## Ag2PdCl4 (space group C2/m)
HSE06 with spin-orbit coupling results
E_g,dir − E_g (HSE06+SOC): 0.46 eV
SOC-induced band gap narrowing (HSE06): 0.00 eV

## V(OH)Br (space group No. 109)
r2SCAN+U results
average volume per atom: 15.4 Å^3/atom

## NaP (space group No. 19)
LAK results
formation energy: -0.52 eV atom⁻¹

## ZnBe2CrN4 (space group No. 82)
r2SCAN+rVV10 results
magnetization M: 0.00 μB/atom

## Ba2BiNbN2 (space group P21/m)
r2SCAN+rVV10 results
theoretical density: 6.32 g cm⁻³
energy relative to the most stable decomposition products: 137 meV per atom
atomization energy per atom: 5.02 eV atom⁻¹

## hexagonal perovskite CsMgCl3
r2SCAN0 results
formation energy: -2.31 eV atom⁻¹

## K2Au3Pb (space group P63/mmc)
DFT (r2SCAN) results
computed energy gap: 0.00 eV

## Sc2SnF8 (space group P4/nmm)
r2SCAN+rVV10 results
theoretical density: 3.16 g cm⁻³
atomization energy per atom: 5.47 eV atom⁻¹

## LaMnO4 (space group I41/amd)
DFT (PBE) results
theoretical density: 4.69 g cm⁻³
energy relative to the most stable decomposition products: -151 meV per atom
atomization energy per atom: 5.88 eV atom⁻¹

## RbPdF3 (space group Pm-3m)
r2SCAN linear response, Monte Carlo results
T_N (linear response): 790 K

## Mn3Se2S (space group No. 189)
a study of an altermagnet's splitting in HSE06 (with r2SCAN+rVV10's k-mesh correction) results
average altermagnetic spin splitting (HSE06): 0.260 eV

## MnSO3·H2O (space group No. 5)
r2SCAN+U results
average volume per atom: 11.5 Å^3/atom

## CsKPa2Se6 (space group No. 187)
r2SCAN+rVV10 results
theoretical density: 5.32 g cm⁻³
energy relative to the most stable decomposition products: 77 meV per atom
atomization energy per atom: 4.69 eV atom⁻¹

## Rb2AgFeCl6 (space group No. 166)
r2SCAN+U+rVV10 results
formation energy: -1.50 eV atom⁻¹

## KBiHf2O6 (space group R3)
r2SCAN+rVV10 results
formation energy: -2.94 eV atom⁻¹

## TlCrSe2 (space group P63/mmc)
DFT (r2SCAN) results
remark: the magnetic order is undecided
magnetization M: 0.75 μB/atom

## TlBO3 (space group No. 167)
DFT (r2SCAN) results
theoretical density: 7.58 g cm⁻³
energy relative to the most stable decomposition products: -39 meV per atom
atomization energy per atom: 5.06 eV atom⁻¹

## Zr2N (space group No. 164), no spin
rev-vdW-DF2 results
formation energy: -1.32 eV atom⁻¹

## YGa6 (space group No. 125)
DFT (PBE) results
computed energy gap: 0.00 eV

## Zr2Ni3Si4 (space group No. 64)
DFT (PBE) results
computed energy gap: 0.00 eV

## Na4Mn3CdAs4 (space group No. 111)
DFT (r2SCAN) results
theoretical density: 4.33 g cm⁻³
energy relative to the most stable decomposition products: 25 meV per atom
atomization energy per atom: 2.83 eV atom⁻¹

## Cs3As7 (space group No. 146)
r2SCAN+rVV10 results
theoretical density: 3.93 g cm⁻³
energy relative to the most stable decomposition products: 63 meV per atom
atomization energy per atom: 2.81 eV atom⁻¹

## brownmillerite-type Ca2Cr2O5
DFT (r2SCAN) results
average volume per atom: 12.2 Å^3/atom

## KCuGaF6 (space group No. 129)
r2SCAN+rVV10 results
maximum atomic magnetic moment μ_max: 0.72 Bohr magnetons
magnetisation μ_0M: 0.00 T
lowest energy among non-FM spin configurations, referenced to FM: -111.8 meV per magnetic atom